| Compound | Symmetry | Case | Method | Remark | Result |
|---|---|---|---|---|---|
| CsI3 | Pnma | (010) surface, 10.2 Å film | DFT-PBEsol | - | ionization energy 5.60 eV |
| rutile GeO2 | P4_2/mnm | (001) surface plane, 4.3 Å thick film | PBEsol+D3(BJ) | doubtful: it includes the strain energy of another functional's geometry | surface energy 2.71 J/m2 |
| Ta2VN3 | P3 | neutral V vacancy (6-fold site), 36-atom cell, from the pure elements | DFT-PBE | - | defect formation energy 3.27 eV |
| pyrite-type PdAs2 | - | (001) surface plane, 11.9 Å thick film | DFT (LDA) | - | surface energy 1.09 J/m2 |
| NiAs-type CrSb | P63/mmc | (10-10) surface, 7.0 Å film | DFT (r2SCAN) | doubtful: a reported test of magnetic order or of stability may not show what is said of it | spin polarisation near the Fermi level 59.81 % |
| tetragonal magnesium cadmium selenide MgCdSe2 | I-42d | (110) surface plane, 8.5 Å thick film | PBE+D3(BJ) | - | calculated band gap 2.27 eV |
| K5Cl3Br2 | C2/m | - | DFT (r2SCAN) | - | hole mass (harmonic mean over directions) 1.888 m_e |
| LiGd3Ag4 | Im-3m | - | DFT-PBEsol | doubtful | density of states within about 0.4 eV of the Fermi level 1.548 states/eV per atom |
| fluorite-type Al2Cu | Fm-3m | - | rSCAN | - | density of states within about 0.2 eV of the Fermi level 0.269 states/eV per atom; mean Fermi velocity 11.91 10⁵ m/s |
| orthorhombic lead selenide PbSe | Cmcm | freestanding sheet, 2-layer slab | optB88-vdW | doubtful: the k-points may have missed a band edge, or a crossing of bands | mean electron mass 0.16 m_e |
| orthorhombic Al4InP3As2 | Imm2 | Zn(Al) center (site 3 of 4), sublattice concentration 1/12 | vdW-DF-cx | - | calculated widest gap near the Fermi level 1.328 eV; calculated gap between filled and empty levels 0.000 eV |
| rhombohedral lutetium aluminum oxide LuAlO3 | R3c | - | DFT-PBEsol | - | mean electron mass 0.43 m_e |
| orthorhombic Sb2S3 | Pnma | freestanding sheet, 2-layer slab | DFT (LDA) | - | ionization energy 5.50 eV |
| orthorhombic iron cobalt arsenide FeCoAs2 | Pmn2_1 | (100) surface plane, 6.8 Å thick film | DFT-PBE | doubtful | work function 4.49 eV |
| trigonal MoNbCN | P3m1 | neutral Va(C) center, 36-atom supercell, referenced to the pure elements | MACE-MPA-0 (machine-learned potential) | - | defect formation energy -0.13 eV |
| monoclinic hafnium zirconium oxide HfZrO4 | P2_1 | - | DFT-PBEsol | - | volume 11.1 Å³/atom |
| orthorhombic scandium gallium oxide ScGaO3 | Pnma | (001) surface plane, 7.5 Å thick film | DFT (r2SCAN) | - | ionization energy 6.81 eV |
| rhombohedral indium gallium zinc oxide InGaZnO4 | R3m | (11-20) surface plane, 6.6 Å thick film | TPSS | - | electron affinity 4.54 eV |
| trigonal Al2Zr4CO | P-3m1 | neutral Va(O) center, 32-atom supercell | DFT-PBEsol | - | mean outward shift of the defect site's first shell of neighbours 0.014 Å; largest shift of a host atom 0.027 Å |
| monoclinic Pd4GeSi3 | Pm | - | PET-OMat-S (machine-learned potential) | - | shear modulus (Hill average) 48.24 GPa; Young's modulus (Hill average) 129.5 GPa; highest zone-centre vibration of the computed cell 351.5 cm⁻¹ |
| half-Heusler PtTiGe | F-43m | neutral Pt(Ti) center, 24-atom supercell, referenced to the pure elements | DFT-PBEsol | doubtful: it includes the strain energy of another functional's geometry | defect formation energy 3.94 eV |
| C40 TaSi2 | P6422 | - | DFT-PBE | - | density of states within about 0.4 eV of the Fermi level 0.301 states/eV per atom |
| orthorhombic Mg2HgSeTe2 | Imm2 | (100) surface plane, 9.0 Å thick film | DFT-PBE | - | electron affinity 3.90 eV |
| monoclinic niobium tungsten vanadium oxide Nb2WVO8 | P2/m | - | DFT-PBEsol | - | net moment 0.13 μB/atom |